Computed values

Crystal & Space group & Case & Method & Unrelaxed formation energy E$_{f}$ [eV] & net moment change [μ_B] \\
\hline
Sc$_{4}$TaRh$_{5}$ & P4/mmm, #123 & neutral tantalum monovacancy, Ta-rich & r2SCAN & 1.37 & 0.0 \\
SrB$_{4}$O$_{7}$ & Pmn2$_{1}$, #31 & neutral oxygen monovacancy, site 4b at 0.14 0.73 0.13, O-rich & r2SCAN & 6.96 & 0.0 \\